DFT results

Q: What does DFT-HSE06 give for K2SnCl2I4 (#12)?
A: The E_f is -1.2 eV atom⁻¹.

Task: estimate the DFT-r2SCAN result for Nb4Mo3Ru (#47).
Answer: E_f -0.2 eV atom⁻¹

Q: What does MS-PBEl give for FrRuF6 (#148)?
A: The E_f is -2.1 eV atom⁻¹.

Task: estimate the r2SCAN+D3(BJ)-ATM+SOC result for Sc6P3TeSe2 (#12).
Answer: E_f -1.8 eV atom⁻¹

Q: What does DFT-PBEsol give for ZrTi2Co6Ge3 (#71)?
A: The E_f is -0.5 eV atom⁻¹.

Q: What does DFT (LDA) give for ordered CaMgSn0.75Ge0.25 (#107)?
A: The E_f is -0.6 eV atom⁻¹.

Q: What does optB86b-vdW give for LaInSb2Te6 (#44) (remark: doubtful: it includes the strain energy of another functional's geometry)?
A: The E_f is -0.4 eV atom⁻¹.

Q: What does DFT-PBEsol give for ScAgIn2 (#225)?
A: The E_f is -0.2 eV atom⁻¹.

Q: What does DFT-HSE06 give for BaAs2 (#15)?
A: The E_f is -0.8 eV atom⁻¹.

Task: estimate the BEEF-vdW result for MgPt3Se8 (R-3m).
Answer: E_f -0.3 eV atom⁻¹

Q: What does DFT-PBEsol give for WTiS3Te (#156) (remark: doubtful: it includes the strain energy of another functional's geometry)?
A: The E_f is -0.9 eV atom⁻¹.

Task: estimate the r2SCAN+rVV10 result for Hf2SnSe4Te2 (#156).
Answer: E_f -1.0 eV atom⁻¹